Calculated properties

When tetragonal Be2Si9S20 (No. 121) (temperature: 300) is calculated with r2SCAN meta-GGA, the lattice contribution to the thermal conductivity at 300 K (directional average, single isotope per element, r2SCAN + BTE) is 3.87 W/(m K), the four-phonon scattering fraction for heat-carrying modes at 300 K from the Boltzmann transport equation with r2SCAN is 14.5 % and the phonon mean free path at which the normalized cumulative κL reaches 0.5 (BTE with r2SCAN, T = 300 K) is 22.5 nm.

When monoclinic HfGeTe4 (No. 6) (temperature: 300) is calculated with r2SCAN+rVV10, the lattice contribution to the thermal conductivity at 300 K (directional average, single isotope per element, r2SCAN + BTE) is 2.70 W/(m K), the four-phonon scattering fraction for heat-carrying modes at 300 K from the Boltzmann transport equation with r2SCAN is 4.5 % and the phonon mean free path at which the normalized cumulative κL reaches 0.5 (BTE with r2SCAN, T = 300 K) is 44.0 nm.

When tetragonal silver beryllium telluride Ag2Be7Te8 (No. 115) (temperature: 300) is calculated with r2SCAN+rVV10, the lattice contribution to the thermal conductivity at 300 K (directional average, single isotope per element, r2SCAN + BTE) is 2.81 W/(m K), the four-phonon scattering fraction for heat-carrying modes at 300 K from the Boltzmann transport equation with r2SCAN is 13.9 % and the phonon mean free path at which the normalized cumulative κL reaches 0.5 (BTE with r2SCAN, T = 300 K) is 14.0 nm.

When trigonal Mg2Hf(CN2)N2 (No. 164) (temperature: 300) is calculated with r2SCAN meta-GGA, the lattice contribution to the thermal conductivity at 300 K (directional average, single isotope per element, r2SCAN + BTE) is 13.31 W/(m K), the four-phonon scattering fraction for heat-carrying modes at 300 K from the Boltzmann transport equation with r2SCAN is 11.8 % and the phonon mean free path at which the normalized cumulative κL reaches 0.5 (BTE with r2SCAN, T = 300 K) is 16.1 nm.